Calculated properties

When rhombohedral Br6Hg2KNa(11-20) (R-3, #148) (10.7 Å thick layer) is calculated with PBEsol, the electron affinity is 4.23 eV.